Computed values

- gaseous BCl3(NH3), name: amminetrichloroboron: binary-encounter-Bethe (BEB) theory on Hartree-Fock orbitals with an ωB97M-V threshold (remark: this method missed its lab check) maximum total EI cross section 14.1 Å²
- gaseous WOF4(OMe2), name: (dimethyl ether)tetrafluorooxotungsten: binary-encounter-Bethe (BEB) theory on G0W0 levels//ωB97X-D3(BJ) (remark: not checked against measurements) maximum total EI cross section 17.4 Å², electron ionization (EI) cross-section peak energy 100 eV
- gaseous AlMe(OtBu), name: (tert-butoxo)(methyl)aluminium: binary-encounter-Bethe (BEB) theory on G0W0 levels//ωB97X-D3(BJ) (remark: this method missed its lab check) maximum total EI cross section 20.1 Å²
- gaseous Pt(MeCp)Me2, name: dimethyl(methylcyclopentadienyl)platinum: binary-encounter-Bethe (BEB) theory on G0W0 levels//ωB97X-D3(BJ) (remark: not checked against measurements) maximum total EI cross section 29.8 Å², electron ionization (EI) cross-section peak energy 70 eV
- gaseous GaMe3(PH3), name: trimethyl(phosphine)gallium: binary-encounter-Bethe (BEB) theory on Hartree-Fock orbitals with an ωB97M-V threshold (remark: this method missed its lab check) maximum total EI cross section 17.3 Å²
- gaseous SrCl, name: strontium monochloride: binary-encounter-Bethe (BEB) theory on Hartree-Fock orbitals with an ωB97M-V threshold (remark: this method missed its lab check) maximum total EI cross section 9.07 Å²
- gaseous PdI2, name: palladium diiodide: binary-encounter-Bethe (BEB) theory on G0W0 levels//ωB97X-D3(BJ) (remark: not checked against measurements) maximum total EI cross section 17.2 Å², electron ionization (EI) cross-section peak energy 63 eV
- gaseous AlEtCl2, name: dichloro(ethyl)aluminium: binary-encounter-Bethe (BEB) theory on G0W0 levels//ωB97X-D3(BJ) (remark: this method missed its lab check) maximum total EI cross section 15.5 Å²
- gaseous GaCl2(NH2), name: amidodichlorogallium: binary-encounter-Bethe (BEB) theory on Hartree-Fock orbitals with an ωB97M-V threshold (remark: this method missed its lab check) maximum total EI cross section 11.0 Å²
- gaseous BMe3(NMe3), name: trimethyl(trimethylamine)boron: binary-encounter-Bethe (BEB) theory on G0W0 levels//ωB97X-D3(BJ) (remark: this method missed its lab check) maximum total EI cross section 24.0 Å²
- gaseous pyrrole: binary-encounter-Bethe (BEB) theory on G0W0 levels//ωB97X-D3(BJ) (remark: this method missed its lab check) maximum total EI cross section 12.1 Å²
- gaseous Nb(NH2), name: amidoniobium: binary-encounter-Bethe (BEB) theory on G0W0 levels//ωB97X-D3(BJ) (remark: not checked against measurements) maximum total EI cross section 10.9 Å², electron ionization (EI) cross-section peak energy 58 eV
- gaseous WO2(NMe2), name: (dimethylamido)dioxotungsten: binary-encounter-Bethe (BEB) theory on G0W0 levels//ωB97X-D3(BJ) (remark: not checked against measurements) maximum total EI cross section 16.0 Å², electron ionization (EI) cross-section peak energy 81 eV
- gaseous InMe3(SMe2), name: (dimethyl sulfide)trimethylindium: binary-encounter-Bethe (BEB) theory on G0W0 levels//ωB97X-D3(BJ) (remark: this method missed its lab check) maximum total EI cross section 25.3 Å²
- gaseous GeBr, name: bromogermylidyne radical: binary-encounter-Bethe (BEB) theory on G0W0 levels//ωB97X-D3(BJ) (remark: this method missed its lab check) maximum total EI cross section 8.79 Å²
- gaseous La(SiH3)Cl2, name: dichloro(silyl)lanthanum: binary-encounter-Bethe (BEB) theory on G0W0 levels//ωB97X-D3(BJ) (remark: not checked against measurements) maximum total EI cross section 18.2 Å², electron ionization (EI) cross-section peak energy 60 eV
- gaseous SnF4(NH3), name: amminetetrafluorotin: binary-encounter-Bethe (BEB) theory on G0W0 levels//ωB97X-D3(BJ) (remark: this method missed its lab check) maximum total EI cross section 10.7 Å²
- gaseous FeF(CO)4, name: tetracarbonylfluoroiron: binary-encounter-Bethe (BEB) theory on G0W0 levels//ωB97X-D3(BJ) (remark: not checked against measurements) maximum total EI cross section 16.9 Å², electron ionization (EI) cross-section peak energy 102 eV
- gaseous Zn(SMe), name: (methanethiolato)zinc: binary-encounter-Bethe (BEB) theory on Hartree-Fock orbitals with an ωB97M-V threshold (remark: this method missed its lab check) maximum total EI cross section 10.1 Å²
- gaseous AlCl2(hfac), name: dichloro(hexafluoroacetylacetonato)aluminium: binary-encounter-Bethe (BEB) theory on G0W0 levels//ωB97X-D3(BJ) (remark: this method missed its lab check) maximum total EI cross section 25.6 Å²
- gaseous Te(OMe), name: methoxotellurium: binary-encounter-Bethe (BEB) theory on Hartree-Fock orbitals with an ωB97M-V threshold (remark: this method missed its lab check) maximum total EI cross section 9.15 Å²
- gaseous AsMe2, name: dimethylarsenic: binary-encounter-Bethe (BEB) theory on Hartree-Fock orbitals with an ωB97M-V threshold (remark: this method missed its lab check) maximum total EI cross section 10.2 Å²
- gaseous NiOI, name: iodooxonickel: binary-encounter-Bethe (BEB) theory on G0W0 levels//ωB97X-D3(BJ) (remark: not checked against measurements) maximum total EI cross section 9.96 Å², electron ionization (EI) cross-section peak energy 72 eV
- gaseous SiH3(NMe2), name: (dimethylamino)silane: binary-encounter-Bethe (BEB) theory on G0W0 levels//ωB97X-D3(BJ) (remark: this method missed its lab check) maximum total EI cross section 12.9 Å²